DFT results

We ran VASP (mBJ) on −1%-strained GaIn3As4 and found that its log10 of the direct electron Auger coefficient Cn is -28.50 cm⁶/s and its height of the lowest X or L valley is 0.544 eV.
We ran golden rule with model ε(q) on k·p from HSE with spin-orbit coupling, exact exchange interpolated by composition on −2%-strained Ga2AsSb and found that its log10 of the direct electron Auger coefficient Cn is -32.38 cm⁶/s and its log10 of the direct hole Auger coefficient Cp is -29.07 cm⁶/s.
When −1.2%-strained GaIn3As3P is calculated with golden rule with model ε(q) on k·p from HSE with spin-orbit coupling, exact exchange interpolated by composition, the log10 of the direct electron Auger coefficient Cn is -29.80 cm⁶/s.
We ran golden rule with model ε(q) on k·p from HSE with spin-orbit coupling, exact exchange interpolated by composition on GaSb at +1.25% strain and found that its log10 of the direct electron Auger coefficient Cn is -29.21 cm⁶/s and its log10 of the direct hole Auger coefficient Cp is -29.13 cm⁶/s.
We ran golden rule with model ε(q) on k·p from HSE with spin-orbit coupling, exact exchange interpolated by composition on −1.3%-strained AlIn3Sb4 and found that its log10 of the direct electron Auger coefficient Cn is -28.37 cm⁶/s and its log10 of the direct hole Auger coefficient Cp is -28.49 cm⁶/s.
We ran VASP (HSE06, coarse mesh) on −1%-strained In4As3P and found that its log10 of the direct electron Auger coefficient Cn is -28.95 cm⁶/s, its log10 of the direct hole Auger coefficient Cp is -27.91 cm⁶/s and its height of the lowest X or L valley is 1.02 eV.